DFT results

Task: estimate the HSE06 hybrid DFT result for Ga2TeSe2 in No. 1.
Answer: theoretical smallest direct gap 2.034 eV

Q: What does PBEsol+D3(BJ) give for Hg2CdMgSe4 in No. 2 (ε_biax = +1.2% in the (010) plane)?
A: The theoretical smallest direct gap is 1.245 eV.

Q: What does DFT-LDA give for CsZn4P2As in P4/mmm?
A: The theoretical smallest direct gap is 0.297 eV.

Q: What does r2SCAN+rVV10 give for Ge6TiTe8 in No. 148?
A: The theoretical smallest direct gap is 0.728 eV.

Task: estimate the TASK result for BaSe2Te in No. 113.
Answer: theoretical smallest direct gap 1.632 eV

Task: estimate the HSE06@PBE result for HBr phase III.
Answer: theoretical smallest direct gap 5.873 eV

Q: What does mBJ give for wolframite TaInO4 (ε_biax = -2% in the (010) plane)?
A: The theoretical smallest direct gap is 5.493 eV.

Q: What does HSE06 hybrid DFT give for ordered Hg0.4Cd0.6Se in No. 160?
A: The theoretical smallest direct gap is 0.580 eV.